When Sr2MgSb2 (No. 36) is calculated with GGA-PBEsol, the theoretical E_gap is 0.8 eV. When a (001)-oriented Hf2NbC3 surface (No. 139) (20.4 Å thick) is calculated with LDA, the D(E) averaged from about 0.2 eV below to about 0.2 eV above E_F is 0.234 states/eV per atom.